When monoclinic Ta4Nb3W2 intermetallic in C2/m is calculated with r2SCAN, the electric field gradient Vzz at W is -4.30 ×10²¹ V/m² and the η of the EFG at W is 0.55. When Rb2GdScS4 in P-3m1 is calculated with r2SCAN+rVV10, the mean combined spin moment of each Gd atom and the polarization it induces is 7 μB. We ran r2SCAN+U on Sr4ZnFe3O12 in Im-3m and found that its ratio of absorption cross-section to particle volume for a small sphere suspended in water at wavelengths of 400 to 700 nm is 19 μm²/μm³ and its ratio of absorption cross-section to particle volume for a small sphere suspended in water at wavelengths of 700 to 1350 nm is 14 μm²/μm³. We ran r2SCAN on orthorhombic Ti4MnPt5 intermetallic in Pmmm and found that its V/N is 15.2 Å³ per atom. We ran r2SCAN+rVV10 on monoclinic rubidium plutonium zirconium selenide (Rb2Pu2ZrSe6) in C2/m and found that its on-site magnetic moment m_Pu is 4.80 μB and its on-site magnetic moment m_Zr is 0.05 μB. We ran r2SCAN on TiMnPtAl in F-43m and found that its DOS effective mass md* of the conduction band is 2.2 m_e, its effective conduction band density of states (300 K) is 8.2e+19 cm^-3, its ΔE to next CB is 0.15 eV, its hole effective mass is 0.66 m_e, its density-of-states mass md* for holes is 1.3 m_e and its effective density of states for holes at room temperature is 3.6e+19 cm^-3. When orthorhombic titanium tantalum silicide (Ti3Ta3Si4) in Amm2 is calculated with r2SCAN, the minimum Si–Si interatomic distance is 2.37 Å, the first-neighbor distance r(Ti–Si) is 2.55 Å and the first-neighbor distance r(Ta–Si) is 2.59 Å. We ran r2SCAN on Hf3ZrPt2 in P4mm and found that its dip position in the reflection spectrum is 480 nm and its R_min at the reflectivity dip is 51 %. When tetragonal titanium indium antimonide (Ti5InSb2) in I4/mcm is calculated with r2SCAN, the unscreened free-carrier plasma energy ħω_p is 2.09 eV, the minimum Drude plasma frequency over polarization directions is 1.32 eV, the lowest plasmon energy is 17.00 eV, the solar absorptance of an opaque sample is 47 %, the VLT (10 nm film) is 31 % and the hyperbolic spectral bandwidth Δ(ħω) is 0.00 eV. When orthorhombic gold indium telluride (AuInTe2) in Pccm is calculated with r2SCAN+rVV10, the density-of-states mass md* for holes is 0.57 m_e, the effective density of states for holes at room temperature is 1.1e+19 cm^-3 and the energy spacing of the two uppermost valence bands is 0.05 eV. We ran r2SCAN on tetragonal SrIn3Al intermetallic in I4mm and found that its first-neighbor distance r(In–Al) is 2.66 Å and its first-neighbor distance r(Sr–In) is 3.63 Å. When tetragonal Y2Sc3 intermetallic in I4/mmm is calculated with r2SCAN, the calculated energy gap is 0.00 eV. When orthorhombic lanthanum ytterbium sulfide (LaYbS3) in Cmcm is calculated with r2SCAN, the S 3p electron count per atom (filled states) is 4.7 and the occupied S 3p band centre relative to EF is -1.87 eV. When double perovskite Ba2LuReO6 is calculated with r2SCAN, the ħω_p is 1.67 eV, the root-mean-square Fermi velocity is 1.91 ×10⁵ m/s and the ρλ is 34.7 ×10⁻¹⁶ Ω m². We ran r2SCAN on tetragonal Th2In intermetallic in I4/mcm (remark: metallic, and in good metals electrons carry most of the heat) and found that its ratio of bulk modulus to shear modulus is 2.43, its longitudinal wave velocity is 3.19 km/s, its sound velocity vT (shear mode) is 1.64 km/s, its average acoustic velocity is 1.84 km/s, its Debye characteristic temperature is 175 K and its minimal lattice thermal conductivity (k_min) is 0.37 W/mK. We ran r2SCAN+rVV10 on HfVSe4 in C2/m and found that its ħω_p is 1.89 eV, its root-mean-square Fermi velocity is 3.62 ×10⁵ m/s, its ρλ is 54.3 ×10⁻¹⁶ Ω m², its minimum unscreened plasma frequency is 0.43 eV, its largest principal value of ωp is 2.48 eV and its resistivity × MFP along the best axis is 32.2 ×10⁻¹⁶ Ω m².